α-quartz SiO2 (P3221), interstitial O, net spin 0 μB at charge 0 and 1 μB at charge -1
functional: HISS + one-dimensional multiphonon theory with HSE06 coupling
remark: a lower electronic state was found; one vibration describes it poorly; other routes probably dominate; such values missed their lab check badly, and real capture can be far faster
direct multiphonon capture cross-section at 300 K (hole capture at charge -1): 2.8e-15 cm²